First-principles data

We ran DFT-HSE06 on IrRu2Si3(101) (space group P4/mmm) (8.4 Å thick film) and found that its workfunction is 4.47 eV.

We ran WC on Ga2Co2Ge(10-10) (space group P-3m1) (6.8 Å thick film) and found that its workfunction is 4.57 eV.

We ran TASK on RhRuBaP2(100) (space group I-4m2) (7.9 Å thick film) and found that its workfunction is 3.69 eV.

We ran DFT-HSE06 on the (100) surface of BaCuSi (space group P4/nmm) (10.4 Å film) and found that its workfunction is 2.74 eV.

We ran DFT-r2SCAN on V2NiS4(010) (space group C2/m) (4.8 Å thick film) and found that its workfunction is 5.26 eV.

We ran DFT-HSE06 on Pd5Se(010) (space group C2/m) (6.5 Å thick film) and found that its workfunction is 5.05 eV.

When Pd3Pt5(110) (space group P4/mmm) (9.8 Å thick film) is calculated with optB88-vdW, the workfunction is 5.69 eV.

We ran r2SCAN+SOC on BiPd4As3(010) (space group Imm2) (18.0 Å thick film) and found that its workfunction is 5.05 eV.

We ran DFT-r2SCAN on AuPdBa4(001) (space group C2/c) (6.4 Å thick film) and found that its workfunction is 2.32 eV.

We ran r2SCAN+rVV10 on Cu4Mg2Ca(100) (space group I4/mmm) (9.9 Å thick film) and found that its workfunction is 4.05 eV.

We ran DFT-PBEsol on InZnY2(110) (space group Fm-3m) (7.7 Å thick film) and found that its workfunction is 3.74 eV.

We ran r2SCAN+rVV10 on Al3IrCa3Si2(10-10) (space group P-62m) (17.8 Å thick film) and found that its workfunction is 2.94 eV.